[DFT (r2SCAN)] Mn4ZnGa3 (space group P4/mmm, No. 123): ρ_calc = 7.27 g/cc, signed distance to the hull of all other phases (positive above) = 3 meV per atom, atomization energy per atom = 3.06 eV atom⁻¹, DOS at E_F = 0.35 per eV per atom
[r2SCAN+U] SrMnO2(SO4) (space group P-1, No. 2): ρ_calc = 4.05 g/cc, signed distance to the hull of all other phases (positive above) = 193 meV per atom
[r2SCAN+rVV10] ScIn3S6 (space group P21/m, No. 11): ρ_calc = 4.21 g/cc, signed distance to the hull of all other phases (positive above) = 19 meV per atom, atomization energy per atom = 4.17 eV atom⁻¹
[DFT (r2SCAN)] Ge2NbO6 (space group P21/c): ρ_calc = 6.16 g/cc, signed distance to the hull of all other phases (positive above) = 78 meV per atom, atomization energy per atom = 5.58 eV atom⁻¹
[DFT (r2SCAN)] InZrTaN4 (space group Imma): ρ_calc = 7.96 g/cc, atomization energy per atom = 6.13 eV atom⁻¹
[DFT (r2SCAN)] delafossite AgAlO2 (space group R-3m, No. 166), spin-unpolarized: ρ_calc = 6.29 g/cc, atomization energy per atom = 5.22 eV atom⁻¹
[DFT (r2SCAN)] HfGe2N4 (space group P4122): ρ_calc = 8.14 g/cc, signed distance to the hull of all other phases (positive above) = 211 meV per atom, atomization energy per atom = 5.28 eV atom⁻¹
[DFT (r2SCAN)] Ba2PtHfO6 (space group P63/mmc, No. 194): ρ_calc = 8.63 g/cc, atomization energy per atom = 6.03 eV atom⁻¹
[DFT (r2SCAN)] LuFe3CoB (space group P6/mmm): ρ_calc = 8.94 g/cc, signed distance to the hull of all other phases (positive above) = 100 meV per atom, atomization energy per atom = 5.07 eV atom⁻¹, DOS at E_F = 0.46 per eV per atom
[DFT (r2SCAN)] LaMoN3 (space group Ama2, No. 40): ρ_calc = 6.65 g/cc, signed distance to the hull of all other phases (positive above) = 93 meV per atom, atomization energy per atom = 5.79 eV atom⁻¹
[r2SCAN+rVV10] CaSbAs2 (space group P-1, No. 2): ρ_calc = 5.14 g/cc, signed distance to the hull of all other phases (positive above) = 45 meV per atom, atomization energy per atom = 3.40 eV atom⁻¹, DOS at E_F = 0.03 per eV per atom
[DFT (r2SCAN)] Rb3KAl4F16 (space group P-4): ρ_calc = 2.95 g/cc, atomization energy per atom = 4.90 eV atom⁻¹